compound  symmetry  case  method  remark  highest optical phonon frequency at Γ [cm^-1]
tetragonal Pd₂Ni  I4/mmm  +3% [001] uniaxial strain  SevenNet-l3i5 (machine-learned potential)  doubtful: it relaxed to a cell whose proportions differ from the given one's by over 8%; without LO-TO splitting  247
Sr2CuO3  Immm  +1.2% biaxial strain in the (001) plane  HSE12  without LO-TO splitting  505
trigonal Cd₅HgTe₆  P3m1  -  PET-MAD-S 1.6 (machine-learned potential)  without LO-TO splitting  160
monoclinic Ag₂ZnSiSTe₃  Cm  -  PET-OMAD-S (machine-learned potential)  without LO-TO splitting  434
trigonal In₅AlAs₃Sb₃  P3m1  -  r2SCAN  without LO-TO splitting  349
tetradymite (Bi₂Te₂S)  R3̄m  +3.38% shear deformation between [11̄00] and [0001]  rVV10  without LO-TO splitting  184
monoclinic Cd₃ZnSe₃Te  Cm  -  r2SCAN  without LO-TO splitting  193
monoclinic Ni₂BiPO₇  Cm  with the lattice vectors of Ni₂VPO₇  r2SCAN  without LO-TO splitting  1191
monoclinic YAgSn₂S₄  P2/m  -1% [001] uniaxial strain  r2SCAN  without LO-TO splitting  281
LuAlCO  R-3m  -  SevenNet-l3i5+D3(BJ) (machine-learned potential)  without LO-TO splitting  730
cubic TaRhNi₄  F4̄3m  +1.5% biaxial (001) strain at constant perpendicular cell length  SevenNet-0 (machine-learned potential)  without LO-TO splitting  393
HfPd2Sn  Fm-3m  on the lattice of LiPd2Sn  r2SCAN  without LO-TO splitting  190
orthorhombic MgZnAl  Cmcm  -  PBEsol  without LO-TO splitting  345
tetragonal Cs₂O₈IBr  I4̄m2  +1.5% biaxial (001) strain at constant perpendicular cell length  r2SCAN  without LO-TO splitting  888
cubic Nb₃WO₈  Pm3̄m  +0.8% [111] uniaxial strain  SevenNet-l3i5 (machine-learned potential)  without LO-TO splitting  559
tetragonal Sn₄Se₅  I4/m  -  MACE-MPA-0 (machine-learned potential)  without LO-TO splitting  128
tetragonal Cs₂MoOF₅  I4mm  ε_biax = -1.2% in the (001) plane  PBEsol  without LO-TO splitting  934
Fr2MgH4  I4/mmm  -  SOGGA  without LO-TO splitting  1052
Ga5N3PAs  Imm2  -  PBEsol  without LO-TO splitting  557
ScSi2NbO8  I-4m2  -  r2SCAN  without LO-TO splitting  1049
rhombohedral Hg₅SSeTe₃  R3m  ε = +2% along [0001], all other strain components zero  Stillinger-Weber (force field)  without LO-TO splitting  314
cubic CuZn₃Te₄  P4̄3m  ε_biax = +2% in the (110) plane  PBEsol  without LO-TO splitting  183
Sc3Co2Ga  P4/mmm  -  PET-OMat-S (machine-learned potential)  without LO-TO splitting  287
tetragonal TaGeP  P4/nmm  -  PBEsol  without LO-TO splitting  358
tetragonal Cs₂PbCl₂At₂  I4/mmm  under 1.5 GPa  r2SCAN  without LO-TO splitting  157
rhombohedral CuZr₂N  R3m  -  PET-OMat-S (machine-learned potential)  without LO-TO splitting  485
tetragonal LuInOSe₂  P4/nmm  -  MACE-MPA-0 (machine-learned potential)  without LO-TO splitting  455
trigonal WSnS₂Se₂  P3̄m1  -  rVV10  without LO-TO splitting  344
cubic Ba₂YAuO₆  Fm3̄m  -  PBEsol  without LO-TO splitting  730
tetragonal Y₂TaNbSi₂  P4̄m2  -  PET-OMat-S (machine-learned potential)  without LO-TO splitting  299
rhombohedral Cd₃HgS₄  R3m  -  HSE06  without LO-TO splitting  295
cubic spinel Ge₂SiN₄  -  ε_biax = +2% in the (111) plane  PBEsol  without LO-TO splitting  816